First-principles data

* the aqueous oxidation of the Ge-H bond of GeH(SiH3)(OH)-H (a cluster model of SiGe) by peracetic acid, 3 further explicit waters, etchant at 1 mol/L, one-step oxidation: r²SCAN-D4/SMD//B3LYP-D4 (remark: this method missed its lab check) Gibbs energy of the reactant complex relative to the separated reactants (25 °C) 18.2 kJ/mol, Gibbs energy of the transition state relative to the separated reactants (Ge-O forms, H-O forms, Ge-H breaks and O-O breaks, 25 °C) 57.2 kJ/mol, Gibbs energy of the product complex relative to the separated reactants (25 °C) -359.6 kJ/mol
* reaction of aqueous HF with Si(GeH3)3-H (a cluster model of SiGe) that breaks the Si-H bond, 3 further explicit waters, etchant at 1 mol/L, associative path: LC-ωPBE-D3(BJ)/SMD//B3LYP-D4 (remark: this method missed its lab check) Gibbs energy of the reactant complex relative to the separated reactants (25 °C) 26.6 kJ/mol, Gibbs energy of the intermediate relative to the separated reactants (adduct, 25 °C) 92.5 kJ/mol, Gibbs energy of the second transition state relative to the separated reactants (Si-H breaks and H transfer, 25 °C) 89.8 kJ/mol, Gibbs energy of the product complex relative to the separated reactants (25 °C) -22.3 kJ/mol
* the aqueous cleavage of the Sn-O bond of Sn(OH)3-OIn(OH)2(H2O) (a cluster model of an oxide of In, Ga, Zn or Sn, such as IGZO or ITO) by F⁻, 3 further explicit waters, etchant at 1 mol/L, a path on which the metal first binds the new group: ωB97M-V/C-PCM//B3LYP-D4 (remark: this method missed its lab check; includes the metal's uptake of water; the metal may hold too few waters; forms with a further bridge, which can be much lower, were left out) Gibbs energy of the reactant complex relative to the separated reactants (25 °C) -73.5 kJ/mol, Gibbs energy of the first transition state relative to the separated reactants (Sn-F forms, 25 °C) -55.5 kJ/mol, Gibbs energy of the intermediate relative to the separated reactants (with the bond whole and a new group other than water on the metal, 25 °C) -123.0 kJ/mol, Gibbs energy of the second transition state relative to the separated reactants (Sn-O breaks, 25 °C) -76.6 kJ/mol, Gibbs energy of the product complex relative to the separated reactants (25 °C) -78.4 kJ/mol
* aqueous reaction Si(NH2)3-NHSiH3 + H2PO4⁻ (Si–N scission, SiN_x cluster model), 3 further explicit waters, etchant at 1 mol/L, associative path: ωB97M-V/SMD//B3LYP-D4 (remark: this method missed its lab check) Gibbs energy of the reactant complex relative to the separated reactants (25 °C) 9.8 kJ/mol, Gibbs energy of the first transition state relative to the separated reactants (Si-O forms, 25 °C) 29.6 kJ/mol, Gibbs energy of the first intermediate relative to the separated reactants (adduct, 25 °C) -18.9 kJ/mol, Gibbs energy of the second transition state relative to the separated reactants (H transfer, 25 °C) -5.8 kJ/mol, Gibbs energy of the second intermediate relative to the separated reactants (adduct, 25 °C) -12.2 kJ/mol, Gibbs energy of the third transition state relative to the separated reactants (Si-N breaks, 25 °C) 5.4 kJ/mol